Computed values

methylated amorphous SiO2 (a model of SiOCH), with 2.8 Si-CH3 and 1.4 OH per nm², reaction O-H* + HfCpCl3 → O-Hf(C5H5)Cl2* + HCl (HfCpCl3 = trichloro(cyclopentadienyl)hafnium), 1.45 nm² cell, gas at 10 Pa by transition-state theory on optB88-vdW//r²SCAN+rVV10 (remark: r2SCAN+rVV10 missed its lab check on sticking probabilities; one patch of a glass that a learned potential made; the slab may have a lower form) → log₁₀ of the net reaction rate per surface site (s⁻¹) at 150 °C, side reactions ignored 3.7, log₁₀ of the net reaction rate per surface site (s⁻¹) at 250 °C, side reactions ignored 2.8, log₁₀ of the net reaction rate per surface site (s⁻¹) at 350 °C, side reactions ignored 2.1, log₁₀ of the net reaction rate per surface site (s⁻¹) at 450 °C, side reactions ignored 1.5